1. HoNi4In [P63mc], (10-10) facet: r2SCAN (remark: on (10−10), N next to Ho and In, H to Ho and Ni) r²SCAN co-adsorption energy of adjacent NH<sub>3</sub> fragments -1.48 eV
2. tetragonal Li<sub>2</sub>ZnSe<sub>2</sub> [P-4m2]: r²SCAN+rVV10 net spin moment 0.00 μ_B/atom
3. tetragonal ordered In<sub>0.75</sub>Ga<sub>0.25</sub>N [I-42m]: HSE06 theoretical band gap 0.96 eV
4. trigonal ordered Na<sub>0.5</sub>Li<sub>0.5</sub>Hf<sub>0.5</sub>Zr<sub>1.5</sub>N<sub>3</sub> [P3<sub>1</sub>12]: PBEsol energy relative to competing phases 47 meV per atom
5. tetragonal TaIr<sub>8</sub> [I4/mmm], (211) facet: r2SCAN vacuum work function 4.91 eV
6. tetragonal Tl<sub>2</sub>SrTe<sub>2</sub> [P4/nmm]: optB86b-vdW net spin moment 0.00 μ_B/atom
7. Cs2Mg3Te4 [Ibam], Li on Mg's site: the study of a defect (r²SCAN+rVV10, along one configuration coordinate) room-temperature linewidth of the acceptor emission band 0.48 eV, defect Huang-Rhys factor S 44.4
8. MoTeO6 [Pc]: HSE06 theoretical E<sub>g</sub> (direct) 3.04 eV
9. tetragonal Fe<sub>4</sub>Ni<sub>5</sub>Al<sub>10</sub> [I4/m], (100) facet: r2SCAN surface energy γ 2.19 J/m2
10. Sn(SO4)2 [Pa-3], carriers: electrons: HSE06 minimum vertical separation between the two lowest conduction bands near the CBM (HSE06, up to 5 eV) 2.58 eV
11. orthorhombic Cu<sub>2</sub>SiSe<sub>2</sub>S [Cmc2<sub>1</sub>]: HSE06+D3 theoretical band gap 2.02 eV
12. Tl2TeO3 [P-3]: r2SCAN theoretical density 7.51 g/cc, energy relative to competing phases 55 meV per atom, E<sub>coh</sub> 3.43 eV per atom
13. trigonal CsZr<sub>2</sub>N<sub>3</sub> [P-3m1]: r2SCAN B<sub>0</sub> 134 GPa
14. orthorhombic Nb<sub>2</sub>B<sub>3</sub> [Cmcm]: r2SCAN theoretical density 7.18 g/cc, energy relative to competing phases -7 meV per atom, E<sub>coh</sub> 7.08 eV per atom, DOS(E<sub>F</sub>) 0.27 per eV per atom
15. rhombohedral GaAl<sub>6</sub>Sb<sub>7</sub> [R3]: r²SCAN+rVV10 V/N 29.1 Å3/atom
16. orthorhombic CuMg<sub>2</sub>O<sub>3</sub> [Immm]: r²SCAN+U+rVV10 theoretical density 4.78 g/cc, energy relative to competing phases 63 meV per atom
17. Ti2Fe4AlSb [P4/mmm], (103) surface, no spin: r2SCAN surface energy γ 2.92 J/m2
18. orthorhombic ZnBe<sub>4</sub>Se<sub>5</sub> [Cmc2<sub>1</sub>]: r²SCAN+rVV10 B<sub>0</sub> 78 GPa
19. orthorhombic CsPt<sub>2</sub>Cd<sub>3</sub> [Cmcm]: r2SCAN net spin moment 0.00 μ_B/atom
20. orthorhombic V<sub>3</sub>CS [Cmcm], (130) facet: r2SCAN vacuum work function 4.19 eV
21. orthorhombic NaLaZr<sub>2</sub>O<sub>6</sub> [Pmc2<sub>1</sub>], pair: La Na: a learned potential, in random cells that it relaxed and DFT didn't MLIP ordering energy (MLIP-relaxed cells, no DFT relaxation) 24 meV per atom
22. rhombohedral Y<sub>3</sub>PdCu [R3], (0001) facet: r2SCAN surface energy γ 1.08 J/m2
23. Li6Cd2ZnSi3Se12 [Pc], (010) surface: band alignment (HSE06, as a correction to r²SCAN+rVV10) HSE06 driving force for photocatalytic H₂ evolution at pH 7 1.03 eV, HSE06 driving force for water oxidation at pH 7 1.33 eV, HSE06 limiting driving force for water splitting at pH 7 on the most stable surface 1.03 eV
24. tetragonal CeNbRu<sub>2</sub> [P4/mmm]: r2SCAN G 45 GPa, Young's modulus 125 GPa